Compound & Space group & Functional & Result \\
\hline
trigonal BInNP & P3m1 & PET-OMat-S (machine-learned potential) & Hill shear modulus 66.99 GPa; VRH Young's modulus 169.8 GPa; c11 223.5 GPa; c12 62.05 GPa; c13 53.29 GPa; c33 323.3 GPa \\
monoclinic Mo3S6Se2W & Cm & PET-OMAD-S+D3(BJ) (machine-learned potential) & atomic volume 16.9 Å³/atom \\